{"formula": "underdense amorphous InGaZnO4 of density 5.24 g/cm³", "case": "Ga atom (bonded to 4 O; 3.60 Å from the defect) at interstitial H (charge +1; as a hydroxyl; nearest metals Ga at 2.4 Å, Zn at 2.7 Å, Zn at 2.9 Å, Zn at 2.9 Å and Ga at 3.1 Å)", "xc": "LAK on r2SCAN geometries", "remark": "such values missed their lab check; a learned potential made the glass; the sign means little, as η is near 1", "⁷¹Ga C_Q [MHz]": -10.0}
{"formula": "rock salt AlN with Zr on 12.5% of the cation sites and compensating vacancies on 4.17% of the cation sites", "case": "stress-free, one quasi-random Al40Zr6N48 cell", "xc": "DFT (LDA)", "remark": "the same calculation in r2SCAN+rVV10 missed its lab check", "total energy relative to the wurtzite structure [meV per formula unit]": 120.0}
{"formula": "reaction OsO2Cl⁺(g) → OsOCl(g) + O⁺(g)", "xc": "ωB97M-V//ωB97X-D3(BJ)", "remark": "not checked against measurements; includes a large, rough spin-orbit shift", "ΔE_diss(0 K) [eV]": 9.53}
{"formula": "the gas-phase dissociative ionization e⁻ + HfF4(NMe3) → HfF3(NMe3)⁺ + F + 2 e⁻", "xc": "PBE0-D3(BJ)//ωB97X-D3(BJ)", "remark": "not checked against measurements", "thermochemical threshold at 0 K [eV]": 12.17}
{"formula": "amorphous HfO2 surface with an OH density of 6.7 nm⁻²", "case": "reaction Hf(NMe2)4 → Hf(NMe2)3* + NMe2* (Hf(NMe2)4 = tetrakis(dimethylamido)hafnium), supercell area of 1.19 nm²", "xc": "HSE06-D3(BJ)//r2SCAN+rVV10", "remark": "r2SCAN+rVV10 missed its lab check on barriers; one patch of a glass that a learned potential made", "transition-state energy relative to the separated reactants [eV]": -2.24}
{"formula": "hydrolysis of the Si–O bond of Si(CH3)(OH)2-OSi(OH)3 (a low-k organosilicate cluster model) in aqueous solution", "case": "3 additional explicit water molecules, pure water, associative mechanism", "xc": "B3LYP-D4/C-PCM", "remark": "this method missed its lab check", "increase in Gibbs energy at 25 °C across the pair of points setting the barrier in ωB97M-V [kJ mol⁻¹]": 98.6}
{"formula": "H-transfer step from adsorbed CHCH2CHC to the Rh(211) surface, CHCH2CHC* → CCH2CHC* + H*", "xc": "optB88-vdW//rev-vdW-DF2", "remark": "not checked against measurements", "reaction energy at infinite separation of the adsorbed species [eV]": -0.29}
{"formula": "one Ar atom on free-standing monolayer h-BN with a four-atom hole (one N and its three neighbours) whose 6 rim atoms each carry one H", "xc": "HSE06-D3(BJ) on r2SCAN+rVV10 geometries", "remark": "r2SCAN+rVV10 missed its lab check on the few such cases measured; partly strain, at r2SCAN+rVV10's lattice constant", "permeation TS energy (gas-phase reference) [eV]": 1.81, "energy difference between the permeation transition state and the physisorbed state [eV]": 1.93}
{"formula": "the gas-phase dissociative electron attachment e⁻ + WHCl → WH⁻ + Cl", "xc": "PBE0-D3(BJ)//ωB97X-D3(BJ)", "remark": "not checked against measurements", "thermochemical threshold at 0 K [eV]": 3.57}
{"formula": "gaseous Mo(NtBu)(OH)2", "case": "name: (tert-butylimido)dihydroxomolybdenum", "xc": "ωB97M-V//ωB97X-D3(BJ)", "remark": "a ground state's spin is unsure", "contribution of molybdenum 4d atomic orbitals to the molecular orbital that loses an electron on vertical ionization [%]": 70, "contribution of molybdenum 5s atomic orbitals to the molecular orbital that loses an electron on vertical ionization [%]": 22, "RMS radius of the vertically ionized orbital [angstrom]": 1.4}
{"formula": "Ruddlesden-Popper Sr2TiO4", "case": "(001) film at -3% biaxial strain, space group Cmce", "xc": "DFT (PBEsol)", "remark": "not checked against measurements", "lowest non-acoustic phonon frequency at the gamma point (28-atom cell, LO-TO splitting omitted) [cm⁻¹]": 74, "frequency of the highest zone-center optical mode (28 atoms per cell, no LO/TO splitting) [cm⁻¹]": 886}
{"formula": "gaseous Fe(O2CH)", "case": "name: (formato)iron", "xc": "ωB97M-V//ωB97X-D3(BJ)", "remark": "a ground state's spin is unsure", "contribution of iron 4s atomic orbitals to the molecular orbital that loses an electron on vertical ionization [%]": 76, "contribution of oxygen 2p atomic orbitals to the molecular orbital that loses an electron on vertical ionization [%]": 8, "fraction of the orbital vacated by vertical ionization not spanned by the occupied free-atom shells [%]": 13, "RMS radius of the vertically ionized orbital [angstrom]": 1.8}
{"formula": "Si(100)-(2×1)-H phase with all dimers doubly occupied as H–Si–Si–H", "case": "band of the antisymmetric Mo-Cl stretch of Cl bonded to Mo (the higher in wavenumber of 2 such; one mode per cell) at the reacting site after the step Si-H* + MoCl5 → Si-MoCl4* + HCl, simulation cell of 1.2 nm²", "xc": "r2SCAN+rVV10", "remark": "not checked against measurements; this method's intensities are noisy on Si and Ge, and weak ones by twofold or more; the product may have lower forms", "IIR per cell (E ⊥ surface) [km/mol]": 6.7}
{"formula": "the reaction CHNH* → HCN* + H* on Si-terminated tetragonal WSi2(112)", "xc": "optB88-vdW//rev-vdW-DF2", "remark": "the same calculation in rev-vdW-DF2 missed its lab check", "activation barrier relative to the adsorbed reactant [eV]": 1.01}
{"formula": "single substitutional Hf impurity in the surface plane of Ir(111)", "xc": "rev-vdW-DF2", "Hf height above the topmost atoms of the clean surface [angstrom]": 0.25, "Hf displacement from the ideal lattice site [angstrom]": 0.25, "nearest-neighbor Hf–Ir distance [angstrom]": 2.77, "Bader charge on Hf [e]": 1.64, "maximum host-atom displacement [angstrom]": 0.04}
{"formula": "bare W(110)", "case": "F atom (bonded to 3 W of the surface) of reacted MoF6 (split into F4Mo (on W) and 2 × F (on W)), coverage 0.88 per nm²", "xc": "PBEsol ΔSCF on r2SCAN+rVV10 geometries", "remark": "not checked against measurements; other products may be lower", "BE(F 1s) + Φ(adsorbate-free surface) − BE(F 1s, F bonded to Mo in MoF6 gas) [eV]": -3.25}